According to DFT-HSE06, a Co interstitial defect in baddeleyite-type HfO2 (charge +1, spin 1, about Ci symmetry, nucleus: Co with 4 O at 2.00 to 2.04 Å and 2 Hf at 2.48 Å, part of the defect and with the most spin) (remark: not checked against measurements) has a cobalt-59 electric quadrupole coupling constant eQV_zz/h of 157 MHz and a η_EFG of 0.60.